compound  space group  case  theory  remark  result
rhombohedral In4GaPSb4  R3m, #160  -  vdW-DF-cx  -  density of states N(E) averaged over approximately E_F ± 0.2 eV 0.094 states/eV per atom
VPt2S6  P-3m1  at 2 GPa  LDA  -  density of states N(E) averaged over approximately E_F ± 0.2 eV 0.293 states/eV per atom; DOS spin polarization near E_F 69.06 %; maximum local spin moment 1.215 Bohr magnetons
tetragonal Pt5Ni2  I4/mmm, #139  under uniaxial strain of +1.5% in the [110] direction, other dimensions fixed  HISS  doubtful: the cells may be in different spin or electronic states, so their differences needn't come from the stated change  density of states N(E) averaged over approximately E_F ± 0.2 eV 0.471 states/eV per atom; DOS spin polarization near E_F -50.65 %; maximum local spin moment 1.018 Bohr magnetons
tetragonal Co7Ru  I4/mmm, #139  -  r2SCAN  -  density of states N(E) averaged over approximately E_F ± 0.2 eV 0.884 states/eV per atom; DOS spin polarization near E_F -71.52 %; maximum local spin moment 2.019 Bohr magnetons
tetragonal Sc2FeZn4Ge2  I4/mmm, #139  -  PBEsol+SOC  -  density of states N(E) averaged over approximately E_F ± 0.2 eV 0.454 states/eV per atom; maximum local spin moment 2.204 Bohr magnetons; maximum absolute local orbital moment 0.069 Bohr magnetons
monoclinic Ta2Mo4C3  Cm, #8  -  N12  -  density of states N(E) averaged over approximately E_F ± 0.2 eV 0.440 states/eV per atom
monoclinic FeCoPtNi  P2/m, #10  +2% (100) biaxial strain, out-of-plane dimension fixed  PBEsol  -  density of states N(E) averaged over approximately E_F ± 0.2 eV 0.890 states/eV per atom; mean Fermi velocity ⟨v_F⟩ 3.221 10⁵ m/s; DOS spin polarization near E_F -57.16 %; maximum local spin moment 2.902 Bohr magnetons; mean biaxial stress (tension positive) 9.870 GPa
PdNi4Ag  F-43m  on the lattice of PdCu4Ag  TPSS  -  density of states N(E) averaged over approximately E_F ± 0.2 eV 1.389 states/eV per atom; DOS spin polarization near E_F -60.30 %; maximum local spin moment 0.540 Bohr magnetons